Simulation summary

Task: estimate the MACE-MPA-0 (machine-learned potential) result for Mo1 Pt5 (100) (space group Cmmm) (t_film = 7.8 Å).
Answer: surface energy 2.1 J/m²

Task: estimate the r2SCAN+SOC result for Pt1 Rh2 V1 (100) (space group Ama2) (t_film = 4.3 Å) (remark: doubtful: it includes the strain energy of another functional's geometry).
Answer: surface energy 2.2 J/m²

Q: What does r2SCAN give for Bi1 Se4 Tl5 (100) (space group C2/m) (t_film = 8.4 Å)?
A: The surface energy is 0.1 J/m².

Q: What does optB88-vdW give for Li1 Na1 Se2 Zn1 (110) (space group C2/m) (t_film = 7.6 Å) (remark: doubtful: it includes the strain energy of another functional's geometry)?
A: The surface energy is 0.6 J/m².

Q: What does PBEsol give for Ga1 In1 S2 Se1 (010) (space group Cm) (t_film = 7.6 Å)?
A: The surface energy is 0.3 J/m².

Q: What does PET-OMat-S (machine-learned potential) give for Ge6 Ni1 Y2 (010) (space group Amm2) (t_film = 5.9 Å)?
A: The surface energy is 1.0 J/m².

Q: What does PBEsol give for the (100) surface of CaCoNiGe2 (space group I-4m2) (4.0 Å film)?
A: The surface energy is 1.4 J/m².

Q: What does HSE06 give for Cu3 Ni1 Sc4 (110) (space group P4/mmm) (t_film = 9.0 Å) (remark: doubtful: it includes the strain energy of another functional's geometry)?
A: The surface energy is 1.3 J/m².

Q: What does r2SCAN give for Cd2 Ge1 Se4 (101) (space group I4̄2m) (t_film = 10.5 Å)?
A: The surface energy is 0.3 J/m².

Task: estimate the PBEsol result for Br2 H1 Tl1 (100) (space group I4/mcm) (t_film = 7.3 Å).
Answer: surface energy 0.1 J/m²

Task: estimate the PET-MAD-S 1.6 (machine-learned potential) result for the (100) surface of SrMg2Rh2 (space group P4/mbm) (7.8 Å film).
Answer: surface energy 1.3 J/m²

Q: What does EAM (force field) give for Co3 Ni1 Pt4 (100) (space group I4/mmm) (t_film = 3.8 Å)?
A: The surface energy is 2.6 J/m².

Q: What does PET-MAD-S 1.6 (machine-learned potential) give for Ag2 Ba1 Zn2 (100) (space group I4/mmm) (t_film = 7.1 Å)?
A: The surface energy is 0.7 J/m².

Task: estimate the r2SCAN result for Ag1 Sc1 Se2 (010) (space group P2₁2₁2₁) (t_film = 9.8 Å).
Answer: surface energy 0.5 J/m²

Task: estimate the LDA result for the (0001) surface of RhZn2Ga (space group P63/mmc) (11.9 Å film) (remark: doubtful: it includes the strain energy of another functional's geometry).
Answer: surface energy 1.7 J/m²

Q: What does EAM (force field) give for the (10-10) surface of Co7Ni2 (space group P-31m) (11.0 Å film)?
A: The surface energy is 3.2 J/m².

Task: estimate the HSE06 result for N2 Na1 Ta1 (110) (space group I4̄2d) (t_film = 15.0 Å).
Answer: surface energy 2.0 J/m²

Q: What does LDA give for the (11-20) surface of Y2TeS (space group P63/mmc) (10.0 Å film) (remark: doubtful: it includes the strain energy of another functional's geometry)?
A: The surface energy is 1.2 J/m².

Q: What does PBEsol give for S1 Se5 Sn5 (100) (space group C2/m) (t_film = 6.1 Å)?
A: The surface energy is 0.6 J/m².

Q: What does PBEsol give for the (001) surface of ZrBi (space group P4/nmm) (12.5 Å film)?
A: The surface energy is 0.3 J/m².

Task: estimate the LDA result for the (100) surface of Pt2Al (space group Pnma) (10.8 Å film) (remark: doubtful: it includes the strain energy of another functional's geometry).
Answer: surface energy 2.2 J/m²

Task: estimate the HSE06 result for Au1 Ga1 Te3 (110) (space group P1̄) (t_film = 13.3 Å) (remark: doubtful: it includes the strain energy of another functional's geometry).
Answer: surface energy 0.3 J/m²

Q: What does PBEsol give for Gd1 Li1 O2 (001) (space group Pnma) (t_film = 7.9 Å)?
A: The surface energy is 1.8 J/m².

Q: What does r2SCAN+D3(BJ) give for Ag1 Au2 Zn1 (110) (space group P4/mmm) (t_film = 8.5 Å)?
A: The surface energy is 1.3 J/m².

Q: What does SevenNet-0 (machine-learned potential) give for Al1 Cu2 Y3 (110) (space group P4/mmm) (t_film = 4.9 Å)?
A: The surface energy is 0.8 J/m².

Task: estimate the PBEsol result for ordered Mg₀.₂Hg₀.₈Se₀.₂Te₀.₈ (010) (space group Imm2) (t_film = 6.8 Å).
Answer: surface energy 0.2 J/m²

Task: estimate the r2SCAN result for Al1 B1 Ta1 (001) (space group Cmcm) (t_film = 4.6 Å).
Answer: surface energy 2.6 J/m²

Q: What does r2SCAN give for Hf2 Sc1 Si2 (100) (space group P4/mbm) (t_film = 14.0 Å)?
A: The surface energy is 2.2 J/m².

Q: What does HSE06 give for Ba1 Mg5 Pt2 (100) (space group Immm) (t_film = 10.8 Å) (remark: doubtful: it includes the strain energy of another functional's geometry)?
A: The surface energy is 0.8 J/m².

Q: What does PBEsol give for Ir1 Si1 Zr1 (100) (space group Pnma) (t_film = 13.0 Å)?
A: The surface energy is 2.8 J/m².

Q: What does HSE06 give for the (11-20) surface of Zn5S2SeTe2 (space group R3m) (6.0 Å film)?
A: The surface energy is 0.3 J/m².

Q: What does SG4 give for Ag1 Ba2 Cu1 (112̄0) (space group R3m) (t_film = 9.2 Å) (remark: doubtful: it includes the strain energy of another functional's geometry)?
A: The surface energy is 0.5 J/m².